Computed values

* Ba2Cu2O3, (100)-oriented film, film thickness ~13 Å, plane indexed on the ordered lattice, Sr replacing the outermost Ba atoms: PBEsol electron affinity 2.27 eV
* BiNiO4(100) (I4_1md, no. 109), 10.0 Å thick: PBEsol calculated band gap 0.00 eV